First-principles data

r²SCAN run on Ba3GeO5 in P-43m, no. 215 finished: arithmetic mean of the Voigt and Reuss shear moduli = 25.55 GPa, VRH Young's modulus = 69.06 GPa, elastic stiffness coefficient c11 = 101.2 GPa, elastic stiffness coefficient c12 = 65.59 GPa, elastic stiffness coefficient c44 = 32.53 GPa
r²SCAN run on AuS2Cl in C222_1, no. 20, -1% uniaxial strain parallel to [100] finished: harmonic average of the effective mass of holes over crystal directions = 1.510 m₀
GGA-PBEsol run on AgGa6Sn in P4/mmm, no. 123 finished: formation energy = 0.03 eV per atom
HSE run on Ca3SO6 in R-3, on the lattice of Ca3SeO6 finished: conduction-band effective mass = 0.46 m₀
GGA-PBEsol run on Al6AsP5 in Cm, no. 8, -1% uniaxial strain parallel to [001] finished: conduction-band effective mass = 0.32 m₀
r²SCAN run on Sr3Au2Zn2As4 in P-3m1 finished: formation energy = -0.94 eV per atom
RPA@r²SCAN run on vanadium monoxide in R-3m, no. 166, relaxed from C2/m finished: energy difference ΔE with respect to the R-3m phase = -0.54 meV per atom
HSE run on LaGa2 in P6/mmm, no. 191 (remark: without LO-TO splitting) finished: ω_max(Γ) = 249 cm⁻¹
HSEsol run on AuTlI4 in C2/m, no. 12, under an applied pressure of 0.5 GPa finished: computed direct band gap = 1.039 eV, median photon energy of the optical transitions = 3.462 eV
rVV10 run on TiZrTaSe6 in P3m1, +3% biaxial strain in the (0001) plane, other dimensions held finished: density of states within about 0.2 eV of the Fermi energy = 0.462 states/eV per atom, ΔE vs. the undeformed cell = 16.63 meV per atom, half-trace of the in-plane stress tensor (compression negative) = 3.507 GPa
PET-OMat-S (machine-learned potential) run on Ca2InBi5 in I4/mmm, no. 139 finished: softest optical mode frequency at q = 0 (negative if unstable) = 37.66 cm⁻¹
HSE run on KHg2Cl5 in Immm, no. 71 finished: conduction-band effective mass = 0.33 m₀